compound & symmetry & case & functional & remark & result \\
\hline
TiVAs & P4/nmm & (100) surface, 8.9 Å thick & SOGGA & doubtful: it includes the strain energy of another functional's geometry & E$_{surf}$ 2.34 J m-2 \\
SrSiV$_2$O$_8$ & P-3 & - & PET-OMat-S (machine-learned potential) & - & lowest optical-branch frequency at the BZ center (negative for an imaginary mode) 22.54 cm^-1 \\